Computed values

AlLaZn (001) (#12) by RPBE => adsorption energy of intact CO₂ (RPBE) -1.53 eV
NbSe₄Tl₃ (#217) by DFT (r2SCAN) => calculated density 6.73 g/cm³, energy above the lowest-energy combination of other phases -57 meV atom⁻¹, cohesive energy (E_coh) 3.56 eV per atom